According to r²SCAN, neptunium manganese germanide (NpMn$_{2}$Ge$_{2}$) (space group No. 139) has a mean atomic volume of 18.5 Å3/atom.

At the r²SCAN level, ScCo2B4 (space group Immm) shows a shortest B–B distance of 1.75 Å, a distance between the nearest cobalt and boron atoms of 2.02 Å and a distance between the nearest scandium and boron atoms of 2.41 Å.

According to r²SCAN, CaPd$_{6}$Au$_{2}$ intermetallic (space group No. 136) has a R(450 nm) of 50 %, a R(550 nm) of 55 %, a R(633 nm) of 58 % and a R(650 nm) of 58 %.

At the r²SCAN level, the cerium cobalt phosphide CeCo2P2 (space group I4/mmm) (remark: metallic, and in good metals electrons carry most of the heat) shows a Pugh's ratio B/G of 1.27, a longitudinal speed of sound of 6.17 km/s, a transverse sound velocity of 3.83 km/s, an average sound speed v$_{avg}$ of 4.22 km/s, a characteristic Debye temperature Θ of 517 K and a minimum phonon thermal conductivity of 1.3 W m-1 K-1.

According to r²SCAN, praseodymium iridium phosphide (PrIrP) (space group No. 109) has a D(E$_{F}$) of 0.56 per eV per atom.

At the r2SCAN+rVV10 level, cesium indium arsenide (Cs$_{2}$InAs) (space group No. 38) shows an absolute value of the nuclear quadrupole coupling constant of arsenic of 26.0 MHz and a max. NQR freq. (As) of 13.6 MHz.

At the GW (G0W0@r2SCAN) level, laurionite-type Pb(OH)I shows a calculated E$_{g}$ (direct) of 4.43 eV, a quasiparticle weight at the valence band maximum of 0.78, a spectral weight of the quasiparticle peak at the CBM of 0.81, a calculated SOC-corrected band gap of 3.80 eV and a calculated minimum vertical band gap in the presence of SOC of 3.87 eV.

At the r2SCAN shifted to the HSE06 gap level, lithium strontium copper oxide (LiSrCuO$_{2}$) (space group No. 13) shows a refractive index at 589 nm for light polarized almost perpendicular to the bc plane of 2.04, a refractive index for 589 nm light polarised parallel to the b-axis of 2.08 and a principal index of refraction at λ = 589 nm with vibration direction 5° from c of 2.19.

According to r²SCAN, Ir3InB (space group Pm-3m) has a λ$_{dip}$ (reflectance) of 630 nm and a reflectivity at the dip of 49 %.

At the r²SCAN level, rhodium copper germanide (RhCuGe$_{2}$) (space group No. 26) shows an average QTAIM charge of Rh of -0.46 e, an average QTAIM charge of Cu of 0.01 e and an average QTAIM charge of Ge of 0.22 e.

According to r²SCAN, calcium lanthanum palladium phosphide (CaLaPd$_{5}$P$_{2}$) (space group No. 123) has an unscreened Drude ħω_p of 3.12 eV, an unscreened plasma energy (minimum over polarisation directions) of 2.29 eV, a lowest plasmon energy ħω_pl of 12.68 eV, a −ε$_{1}$/ε$_{2}$ at 633 nm of 0.21, an α$_{s}$ (opaque sample) of 43 % and a luminous transmittance of a 10 nm thick film of 27 %.

According to r²SCAN, La$_{6}$Pd$_{5}$Ag intermetallic (space group No. 71) has an Ag 4d electron count per atom (filled states) of 9.7 and an occupied Ag 4d band center relative to the Fermi level of -5.27 eV.

According to r2SCAN+rVV10 shifted to the HSE06 gap, C$_{3}$H$_{5}$F$_{6}$FeN$_{4}$O$_{3}$P (space group No. 2) has a lowest photon energy with direct absorption coefficient α$_{dir}$ ≥ 1 μm⁻¹ of 3.26 eV, a calculated absorption onset energy minus bandgap of 0.02 eV, a lowest photon energy with direct absorption coefficient α$_{dir}$ ≥ 10 μm⁻¹ of 3.29 eV, a direct absorption coefficient at 589 nm of 0.00 per μm and a theoretical maximum power conversion efficiency of a 0.5 μm thick solar cell from direct absorption of 2.0 %.

At the r²SCAN level, scandium iridium silicide (ScIrSi) (space group No. 62) shows a G of 98.2 GPa, a modulus of elasticity in tension of 249 GPa, a transverse contraction ratio of 0.27, a mass per unit volume of 9.23 g/cm3, a B of 179 GPa and an elastic anisotropy (universal index) of 0.28.

At the r²SCAN level, Pt4Zn7Ga (space group P-1) shows a calculated band gap of 0.00 eV.

At the r²SCAN level, the Mössbauer signal from 119Sn nuclei in Sc$_{3}$IrPd$_{2}$Sn$_{3}$ intermetallic (space group No. 189) shows a Sn isomer shift relative to CaSnO$_{3}$ or SnO$_{2}$ of 1.58 mm/s, a Mössbauer quadrupole splitting of tin of -0.79 mm/s, a zz component of the Sn electric-field-gradient tensor in its principal axis system of 9.28 ×10²¹ V/m² and an electric field gradient asymmetry η at the tin nucleus of 0.45.